With GFN1-xTB (tight binding), we obtain for InGaP2 (P-4m2, tetragonal) a bulk elastic modulus of 72 GPa.
Measurements on Mo (Im-3m) find a bulk modulus of 261 GPa (fiber). With PBE, we obtain for Mo (Im-3m) a bulk elastic modulus of 257 GPa.
With PET-OMat-S (machine-learned potential), we obtain for Ti4NbN5 (I4/m, tetragonal) a bulk elastic modulus of 277 GPa.
Calculations on Ti4Al2CP (P-3m1) with MACE-MPA-0 (machine-learned potential) yield a bulk elastic modulus of 134 GPa.
Calculations on In2AlSbAs2 (Imm2) (on the lattice of In2GaSbAs2) with PET-OMat-S (machine-learned potential) yield a bulk elastic modulus of 48 GPa.
With PET-OMat-S (machine-learned potential), we obtain for NbTaC2 (P4/mmm, tetragonal) a bulk elastic modulus of 300 GPa.
Calculations on ZrTi2Zn2Sn2 (Fmmm, orthorhombic) with PET-MAD-S 1.6 (machine-learned potential) yield a bulk elastic modulus of 104 GPa.
With r2SCAN+D3(BJ)-ATM, we obtain for SiSn (Fm-3m, cubic) a bulk elastic modulus of 76 GPa.
With PET-OMat-S+D3(BJ) (machine-learned potential), we obtain for YScInN3 (Imm2, orthorhombic) a bulk elastic modulus of 173 GPa.
Calculations on VW2MoSi8 (Cmmm) with PET-OMat-S (machine-learned potential) yield a bulk elastic modulus of 200 GPa.
As measured, InN (Fm-3m) has a bulk modulus of 170 GPa (rocksalt). Calculations on rock-salt indium mononitride (Fm-3m, cubic) with CHGNet 0.3.0 (machine-learned potential) yield a bulk elastic modulus of 99 GPa.
With PET-OMat-S (machine-learned potential), we obtain for MgAl2S2Se2 (C2, monoclinic) a bulk elastic modulus of 36 GPa.
Experiment gives Fe (Im-3m) a bulk modulus of 168 GPa (293 K). With PBE, we obtain for elemental iron (Fm-3m, cubic) (remark: doubtful) a bulk elastic modulus of 287 GPa.
Calculations on CrFeRh2 (I4/mmm, tetragonal) with SevenNet-0 (machine-learned potential) yield a bulk elastic modulus of 185 GPa.
With PET-OMat-S (machine-learned potential), we obtain for ReFePt2 (Pmmm, orthorhombic) (remark: not the ground state) a bulk elastic modulus of 241 GPa.
Calculations on cubic rubidium triiodoplumbate (Pm-3m, cubic) with r2SCAN yield a bulk elastic modulus of 17 GPa.